PBE0-D3(BJ)//ωB97X-D3(BJ) gives F⁺ fragment ion production via e⁻ + CF₃CF₂CH₃ → CH₃CFCF₃ + F⁺ + 2e⁻ in the gas phase (parent molecule: 1,1,1,2,2-pentafluoropropane) a thermochemical threshold energy at 0 K of 22.32 eV.

ωB97M-V//ωB97X-D3(BJ) gives the gas-phase dissociative ionization e⁻ + GaMe(NMe2) → GaMe + NMe2⁺ + 2 e⁻ (remark: not checked against measurements; a ground state's spin is unsure; the ion is taken intact, though it has a lower isomer) a thermochemical threshold energy at 0 K of 10.28 eV.

CCSD(T)//ωB97X-D3(BJ) predicts that the gas-phase dissociative ionization e⁻ + CuCl(NCMe) → Cu(NCMe) + Cl⁺ + 2 e⁻ (NCMe: acetonitrile) (remark: not checked against measurements) has a thermochemical threshold energy at 0 K of 18.09 eV.

CCSD(T)//ωB97X-D3(BJ) predicts that the ionizing electron–Pb(OH)₄ collision producing Pb(OH)₃ + OH⁺ + 2e in the gas phase (remark: not checked against measurements) has a thermochemical threshold energy at 0 K of 15.54 eV.